Calculated properties

| Crystal | Case | Theory | Remark | Result |
|---|---|---|---|---|
| Si–N bond cleavage by aqueous HF₂⁻ in the silicon nitride cluster model SiF₃-N(SiH₃)₂ | 2 additional explicit H₂O, etchant at 1 mol L⁻¹, associative reaction path | DLPNO-CCSD(T)/CBS//B3LYP-D4 plus ωB97M-V/SMD solvation | this method missed its lab check | relative Gibbs energy of intermediate 3 (adduct, 25 °C, separated reactants = 0) -61.2 kJ/mol; ΔG(isolated reactants → Si–N cleavage TS4) at 25 °C -54.3 kJ/mol; ΔGPC relative to isolated reactants (T = 25 °C) -71.7 kJ/mol |
| aqueous TaO(OH)₂-OTaO(OH)₂ + H₃PO₄ reaction (Ta–O cleavage, Ta₂O₅ cluster model) | 4 additional explicit waters, etchant concentration 1 mol/L, via initial coordination of the entering group to the metal | ωB97M-V/SMD//B3LYP-D4 | this method missed its lab check; includes the metal's uptake of water; the metal may hold too few waters; forms with a further bridge, which can be much lower, were left out | free-energy change from the separated reactants to the third intermediate at 25 °C (scissile bond intact, incoming non-water group coordinated to the metal) -110.1 kJ/mol; ΔG(isolated reactants → Ta–O cleavage TS4) at 25 °C -65.1 kJ/mol; ΔGPC relative to isolated reactants (T = 25 °C) -94.9 kJ/mol |
| Mo–O bond-breaking reaction of the MoO₃ model cluster MoO₂(OH)-OMoO₂OH with AcOH in water | 3 additional explicit waters, etchant concentration 1 mol/L, via initial coordination of the entering group to the metal | r2SCAN-D4/SMD//B3LYP-D4 | this method missed its lab check; includes the metal's uptake of water; the metal may hold too few waters; forms with a further bridge, which can be much lower, were left out | free-energy change from the separated reactants to the third intermediate at 25 °C (scissile bond intact, incoming non-water group coordinated to the metal) 13.4 kJ/mol; ΔGPC relative to isolated reactants (T = 25 °C) 7.9 kJ/mol |
| combined attack of HF(aq) and H₃O⁺(aq) that cleaves the Si–N bond in silicon nitride modeled as the cluster Si(NH₂)₃-NHSi(OH)₃ | 3 extra explicit H2O, [preassociated etchant] = 1 M, associative mechanism | ωB97M-V/SMD//B3LYP-D4 | this method missed its lab check | relative Gibbs energy of intermediate 3 (adduct, 25 °C, separated reactants = 0) -100.1 kJ/mol; G_rel (TS5, H transfer, 25 °C, zero at separated reactants) -119.1 kJ/mol; ΔG of the fifth intermediate (adduct) vs. separated reactants at 25 °C -148.3 kJ/mol; ΔG(isolated reactants → adduct IM6) at 25 °C -129.1 kJ/mol; ΔG_rel(TS7) vs. separated reactants, Si-N dissociation, 25 °C -105.7 kJ/mol |
| aqueous Si(OSiH₃)₃-OH + NH₃ reaction (Si–O cleavage, SiO₂ cluster model) | 3 additional explicit H₂O, etchant at 1 mol L⁻¹, associative reaction path | PBE0-D3(BJ)/SMD//B3LYP-D4 | this method missed its lab check; a structure keeps a stray imaginary mode | relative Gibbs energy of intermediate 3 (adduct, 25 °C, separated reactants = 0) 99.4 kJ/mol |
| NH₄⁺-assisted cleavage by F⁻ of the Si–O bond in a Si(OH)F₂-OSi(OH)₃ cluster representing SiO₂ in water | 3 extra explicit H2O, [preassociated etchant] = 1 M, associative mechanism | PBE0-D3(BJ)/SMD//B3LYP-D4 | this method missed its lab check | relative Gibbs energy of intermediate 3 (adduct, 25 °C, separated reactants = 0) 34.2 kJ/mol; ΔGPC relative to isolated reactants (T = 25 °C) -13.2 kJ/mol |